Crystal, Space group, System, measured, Functional, Remark, Result
Al2B3N5, I-4m2, -, -, DD-PBE0, -, calculated Eg (direct) 5.150 eV
ordered Ge0.25Sn0.75O2, Pmmm, -, -, r2SCAN meta-GGA, -, mass per unit volume 6.715 g/cm3; nearest-neighbor distance averaged over all atoms 1.991 Å; length of lattice vector a 3.133 Å; b-axis length 6.596 Å; cell parameter along the c axis 6.663 Å; mean distance between the germanium site and the 6 closest atoms 1.964 Å
rhombohedral perovskite NbKO3, -, under biaxial strain of +1% in the (10-10) plane, "unstrained NbKO3 (orthorhombic, Amm2): density = 4.617 g/cm³", r2SCAN meta-GGA, -, cell parameter along the c axis 7.055 Å; mass per unit volume 4.541 g/cm3; nearest-neighbor distance averaged over all atoms 2.064 Å; shortest O–X distance (X in the first shell) 1.872 Å; maximum first-shell bond length around oxygen 2.208 Å; relative change in the (10-10) interplanar spacing -0.808 %
ZnCa4, I4/m, -, -, PET-OMAD-S (machine-learned potential), -, elastic constant C11 22.52 GPa; elastic constant C12 22.21 GPa; elastic constant C13 15.06 GPa; elastic constant C33 47.15 GPa; elastic constant C44 13.01 GPa
Au9Pt2Ni, C2/m, -, -, r2SCAN+SOC, -, N(E) within ~0.4 eV of EF 0.511 states/eV per atom
TiZr2Pt, Ama2, -, -, DFT (PBEsol), -, softest optical mode frequency at q = 0 (negative if unstable) 97.21 cm⁻¹; λep 0.809; mean free path le of conduction electrons at 300 K 1.883 nm
CoNbTi4, P4/mmm, -, -, DFT (PBEsol), -, magnetization M 0.03 μB per atom
GePTe3, R-3, +1.5% biaxial strain in the (0001) plane, -, vdW-DF3-opt2, -, atomic volume 29.0 Å³ per atom
ZrTi2HfN4, P3m1, -, -, DFT (PBEsol), -, softest optical mode frequency at q = 0 (negative if unstable) 115.2 cm⁻¹; phonon-induced electrical resistivity parallel to the basal plane at 300 K 34.02 μΩ cm; phonon-limited resistivity along the c axis at 300 K 10.06 μΩ cm; λep 0.398; mean free path le of conduction electrons at 300 K 7.362 nm
TiSiC2, R3m, under biaxial strain of +1% in the (0001) plane, -, SCAN+rVV10, -, strain energy per atom 2.998 meV atom⁻¹; ⟨σ∥⟩ (tension positive) 4.067 GPa
stannite Cu2CdSiTe4, I-42m, +1% biaxial strain in the (110) plane, -, SevenNet-l3i5+D3(BJ) (machine-learned potential), without LO-TO splitting, highest phonon wavenumber at q = 0 (without LO–TO splitting) 350 cm⁻¹
Pt3Si2, P-3m1, keeping the Ir3Si2 lattice, -, WC, -, N(E) within ~0.2 eV of EF 0.595 states/eV per atom
PtK2S2, Immm, under biaxial strain of +1% in the (010) plane, -, DFT (PBEsol), -, strain energy per atom 1.412 meV atom⁻¹; ⟨σ∥⟩ (tension positive) 0.951 GPa
Al5Sn, Cmmm, -, -, DFT (PBEsol), -, atomic volume 18.0 Å³ per atom
InHgCuTe2S, P1, -, -, r2SCAN meta-GGA, -, highest phonon frequency at q = 0 for the cell used in the calculation 291.7 cm⁻¹; excess enthalpy over a mechanical mixture of Cm CuHgInTe3 and Cm CuHgInS3 17.90 meV atom⁻¹
SrZnGa, P63/mmc, -, -, HSEsol, doubtful: it relaxed to a cell whose proportions differ from the given one's by over 8%, atomic volume 24.0 Å³ per atom
ordered Mg0.5Zn0.5O, Cm, -, -, r2SCAN meta-GGA, -, formation energy per atom -2.23 eV/atom
MAX-phase SnHf2N, -, -, -, HSE06 hybrid DFT, without LO-TO splitting, highest phonon wavenumber at q = 0 (without LO–TO splitting) 535 cm⁻¹
ZnCdMg2S4, R3m, -, -, HSE06 hybrid DFT, -, calculated band gap Eg 2.05 eV
Zr3Sn, I4/mmm, -, -, DFT (PBEsol), without LO-TO splitting, highest phonon wavenumber at q = 0 (without LO–TO splitting) 200 cm⁻¹
MgPt3, Pm-3m, -, -, DFT (PBEsol), doubtful, N(E) within ~0.2 eV of EF 0.917 states/eV per atom; avg. Fermi velocity vF 4.103 10⁵ m/s
GaIr2YCa, Imm2, -, -, HSE06 hybrid DFT, -, atomic volume 20.1 Å³ per atom
Sc6O, P-31m, -, -, optB88-vdW, -, atomic volume 20.5 Å³ per atom
HgLiFrS2, I-4m2, -, -, HSE06 hybrid DFT, -, calculated band gap Eg 2.06 eV